With r2SCAN+rVV10, we obtain for the reaction La-O + NH3 → La-NH2 + H-O of one molecule with one La-O bond in amorphous La2O3 (at one 2.46 Å bond picked as typical, with the attacked La bonded to 7 O, and the leaving O to 4 La at angles of 104°, 106° and 135° to the bond, before the molecule comes) (remark: a learned potential made the glass) a partial charge of the attacked lanthanum from Bader analysis of 2.08 e and a Bader charge on the leaving O atom of -1.40 e.